| compound | symmetry | method | result |
|---|---|---|---|
| Sr2GaSbS5 | Cmc21 | DFT-r2SCAN | electron effective mass for density of states calculations 0.54 m_0; effective conduction band density of states (300 K) 9.9e+18 cm^-3; CB1–CB2 separation 0.24 eV; hole effective mass m_p* 0.88 m_0; DOS effective mass m*_DOS (holes) 2.0 m_0; valence-band effective DOS at 300 K 7.1e+19 cm^-3 |
| strontium calcium zinc silicide SrCaZnSi3 | Fmmm | DFT-r2SCAN | unscreened intraband plasma energy 3.36 eV; minimum Drude plasma frequency over polarization directions 2.19 eV; lowest plasmon energy 13.41 eV; absorptance averaged over the solar spectrum in the opaque limit 57 %; visible light transmission (VLT) through a 10 nm film 51 %; width of the energy range where the principal components of Re ε differ in sign 0.07 eV |